Computed values

Task: estimate the rVV10 result for CdSn2As2 (R-3m).
Answer: lowest zone-center optical phonon frequency (negative if imaginary) 53.88 1/cm

Task: estimate the PET-MAD-S 1.6 (machine-learned potential) result for AgInTe₂O₈ (No. 12) (ε_biax = +1.5% in the (001) plane) (remark: doubtful: it relaxed to a cell whose proportions differ from the given one's by over 8%).
Answer: lowest zone-center optical phonon frequency (negative if imaginary) 59.42 1/cm